At the HSEsol level, NbMo8 in I4/mmm (+1% biaxial strain in the (001) plane) shows a D(E) averaged from about 0.2 eV below to about 0.2 eV above E_F of 0.397 states/eV per atom, an energy relative to the unstrained structure of 5.620 meV/atom and an average of the two in-plane principal stresses (tension taken as positive) of 5.811 GPa.

At the DFT-PBEsol level, Y2Mn3CoSi4 in P-4m2 shows a D(E) averaged from about 0.2 eV below to about 0.2 eV above E_F of 0.692 states/eV per atom, a spin polarisation near the Fermi level of -41.45 % and a maximum local spin moment of 2.035 Bohr magnetons.

At the DFT-r2SCAN level, Zn4Cu3 in I4/mmm shows a D(E) averaged from about 0.2 eV below to about 0.2 eV above E_F of 0.215 states/eV per atom.

At the AM05 level, TaCu in Pm-3m shows a D(E) averaged from about 0.2 eV below to about 0.2 eV above E_F of 0.477 states/eV per atom and a mean Fermi velocity ⟨v_F⟩ of 3.371 10⁵ m/s.

According to LDA+SOC, CuInSb in I4mm has a D(E) averaged from about 0.2 eV below to about 0.2 eV above E_F of 0.424 states/eV per atom.

According to MS-B86bl, silver(II) fluoride in Immm (+4.5% (010) biaxial strain) has a D(E) averaged from about 0.2 eV below to about 0.2 eV above E_F of 0.509 states/eV per atom and a mean Fermi velocity ⟨v_F⟩ of 2.379 10⁵ m/s.

At the DFT-r2SCAN level, Lu4CO3 in Cmmm (biaxially strained by -4.5% in the (001) plane, cell otherwise fixed) shows a D(E) averaged from about 0.2 eV below to about 0.2 eV above E_F of 0.222 states/eV per atom and an average of the two in-plane principal stresses (tension taken as positive) of -22.94 GPa.

At the DFT-HSE06 level, L12 TiPd3 (-3% (111) biaxial strain) shows a D(E) averaged from about 0.2 eV below to about 0.2 eV above E_F of 0.263 states/eV per atom and a mean Fermi velocity ⟨v_F⟩ of 3.846 10⁵ m/s.